crystal; space group; system; method; remark; result
In3AlAs2Sb2; No. 156; (11-20) facet, slab thickness = 6.6 Å; DFT (PBEsol); -; computed lowest direct bandgap 0.695 eV
NaLi4NBr2; No. 166; neutral Li-site vacancy (6-fold site), 32-atom supercell, referenced to the pure elements; DFT (PBEsol); -; formation energy 1.3 eV
CaSnN2; No. 122; O at the N position, 1/16 substitution; MACE-MPA-0+D3(BJ) (machine-learned potential); -; substitutional energy -2.2 eV
ordered Ge0.0625Si0.9375; No. 38; neutral interstitial He atom, 32-site supercell, μ_Si at the Si-rich limit; SevenNet-0 (machine-learned potential); -; formation energy 0.3 eV
Cd6SSe2Te3; Cm; Hg substituting for Cd (site 5 of 6), 1 in 18; r2SCAN meta-GGA; -; "lattice parameter along the a axis 16.51 Å; lattice constant b 4.466 Å; unit-cell parameter c 10.60 Å; ⟨dNN⟩ (dopant site, 4-fold coordination) 2.687 Å; volumetric strain based on volume per atom 0.181 %"
lanthanum diselenide; No. 12; As at the Se position (4-fold site), 1/20 substitution; MS0; -; "total magnetization of the cell 1 Bohr magnetons; largest atomic spin magnetic moment 0.319 Bohr magnetons"
Ga2AlP2Sb; No. 8; (010) facet, slab thickness = 4.0 Å; DFT (PBEsol); -; E_vac − E_CBM 3.8 eV
ZrPdSi; No. 62; Cd at the Pd position, 1/8 substitution; r2SCAN meta-GGA; -; "lattice parameter along the a axis 6.650 Å; lattice constant b 3.925 Å; unit-cell parameter c 7.658 Å; ⟨dNN⟩ (dopant site, 12-fold coordination) 2.896 Å; volumetric strain based on volume per atom 1.494 %"
SnGe13; Imm2; neutral Sn-on-Ge antisite (site 6 of 7), 28-atom cell, Ge-rich; BEEF-vdW; doubtful: it includes the strain energy of another functional's geometry; formation energy 0.0 eV
ordered PbS0.125Se0.875; No. 47; -; DFT-LDA; -; "computed largest energy gap near the Fermi level 0.232 eV; computed E_LUMO − E_HOMO 0.232 eV"
Mg3Zr; No. 194; neutral Zr-site vacancy, 24-atom host supercell; rSCAN; -; D(E) averaged from about 0.4 eV below to about 0.4 eV above EF 0.676 states/eV per atom
Hf2RuSi2; No. 12; Co at the Ru position, 1/6 substitution; MACE-MPA-0 (machine-learned potential); -; substitutional energy 0.2 eV
Nb6Ta5Ti; No. 71; -; DFT (PBEsol); -; D(E) averaged from about 0.4 eV below to about 0.4 eV above EF 1.447 states/eV per atom
selenium dioxide; No. 26; -; RS-DDH; -; median optical transition energy 9.512 eV
HfZrTa2Si2; No. 107; (100) facet, slab thickness = 7.6 Å; rev-vdW-DF2; -; D(E) averaged from about 0.2 eV below to about 0.2 eV above EF 1.032 states/eV per atom
BaGa4O7; No. 31; -; r2SCANh; -; "computed largest energy gap near the Fermi level 4.422 eV; computed E_LUMO − E_HOMO 4.422 eV"
Sr3Ta4O12; Im-3; neutral N interstitial, 38-atom cell, from the pure elements; MACE-MPA-0 (machine-learned potential); -; formation energy 1.4 eV
InGaAl2O6; No. 15; (001) facet, slab thickness = 10.4 Å; TM; -; ionisation energy 6.9 eV
Hf4GaC2Se; No. 187; Pb at the Ga position, 1/4 substitution; SG4; -; D(E) averaged from about 0.4 eV below to about 0.4 eV above EF 0.240 states/eV per atom
K3YB2O6; No. 58; P at the O position (site 2 of 2), 1/24 substitution; r2SCAN meta-GGA; -; substitutional energy 6.3 eV
zinc silicate-II; -; Mg at the Zn position, 1/8 substitution; DFT-LDA; doubtful: it includes the strain energy of another functional's geometry; substitutional energy -2.8 eV
Pb4SnS2Se3; No. 8; -; DFT (PBEsol); doubtful: it relaxed to a cell whose proportions differ from the given one's by over 8%; "isotropic shear modulus μ (Hill approximation) 31.42 GPa; Young's modulus E in the Hill approximation 79.40 GPa; elastic modulus C11 95.82 GPa; elastic modulus C12 28.64 GPa; elastic modulus C13 43.63 GPa; elastic modulus C33 80.56 GPa"
Sc2AsSb; P4/mmm; (110) surface, 11.2 Å film; WC; -; work function Φ 4.5 eV
YRhPdZn; No. 216; (110) facet, slab thickness = 9.1 Å; r2SCAN meta-GGA; -; surface energy per unit area 1.1 J/m^2
RhGa3; No. 136; (100) facet, slab thickness = 12.9 Å; PET-MAD-S 1.6 (machine-learned potential); -; surface energy per unit area 1.4 J/m^2
HfVGe; P4/nmm; (001) surface, 14.4 Å film; r2SCAN meta-GGA; -; D(E) averaged from about 0.2 eV below to about 0.2 eV above EF 0.945 states/eV per atom
KNaLiNiO2; No. 119; -; DFT (PBEsol); -; magnetization M 0.2 μ_B/atom
Hf2VC3; No. 164; N at the C position (next to 3 Hf and 3 V), 1/12 substitution; HSEsol; -; D(E) averaged from about 0.4 eV below to about 0.4 eV above EF 0.248 states/eV per atom
Ag2Cu2TeO6; -; (010) slab, ~9 Å thick, indexed on the ordered crystal's axes, outermost Cu replaced by Zn; HSE06 hybrid DFT; -; computed VBM–CBM gap 2.0 eV
La2Rh4Ga3Al; P-4m2; neutral Rh-on-Ga antisite (5-fold site), 30-atom cell; r2SCAN meta-GGA; -; D(E) averaged from about 0.4 eV below to about 0.4 eV above EF 0.523 states/eV per atom
HfZrSbAs; No. 187; (11-20) facet, slab thickness = 3.9 Å; r2SCAN meta-GGA; -; "mean NN distance 2.681 Å; film thickness (nucleus to nucleus) 3.253 Å; shortest interatomic distance d_min 2.608 Å"
Zr2Ti2VN5; No. 107; -; DFT (PBEsol); -; computed VBM–CBM gap 0.0 eV